Calculated properties

r2SCAN gives a (20-1) slab of Sm$_2$RhCu [P2$_1$/m] an E$_{vac}$ − E$_F$ of 2.8 eV.
HSE06 with spin-orbit coupling, on the junction's k-mesh gives GaS$_2$ [P-1] a calculated bandgap of the junction crystal including SOC of 2.17 eV.
PBEsol predicts that YZr$_2$N$_3$ [I4/mmm] has a heat of formation of -1.9 eV atom⁻¹.
r2SCAN gives a (010) slab of Ta$_3$Mo [Immm] a surface formation energy of 2.7 J/m².
r2SCAN predicts that AgSe2 [Pnnm] has a superconducting gap variation across the Fermi surface (r2SCAN, SOC-corrected where applicable) of 66 %, a clean-limit London penetration depth (r2SCAN, with any spin-orbit correction) of 54 nm, a coherence length ξ of the defect-free superconductor from r2SCAN, with any correction for spin-orbit interaction of 536 nm, a λ⟨ω²⟩ (r2SCAN, with any SOC correction) of 73 meV², a logarithmic average phonon frequency ω$_{log}$ in r2SCAN, including any spin-orbit correction of 8.8 meV and a depairing critical current density in the clean limit of 6.4 MA/cm².
r2SCAN predicts that MgMn$_2$Si$_2$ [I4/mmm] has a volume of 15 Å^3/atom.
Meep, on r2SCAN+U with the gap of HSE06 gives MgTi$_2$O$_4$ [I4$_1$/a] a wire-grid PER at 193 nm of 14.3 dB and a transmission of the wire grid at 193 nm of 44 %.
r2SCAN predicts that Ti3Ru4Si [R-3m] has a crystal density of 8.63 g/cm3, a formation energy ΔE$_{cp}$ relative to the most competing phases of 13 meV/atom, an atomisation energy per atom of 6.38 eV atom⁻¹ and a density of states at the Fermi level of 0.05 per eV per atom.